Computed values

Al1 Cu1 Rh1 [Pmmm, orthorhombic] by DFT (PBE) (remark: doubtful: it includes the strain energy of another functional's geometry) => ΔHf -0.30 eV/atom
Cu3 Mg1 O4 [P-43m, cubic] by vdW-DF2 (remark: doubtful: it includes the strain energy of another functional's geometry) => ΔHf -1.22 eV/atom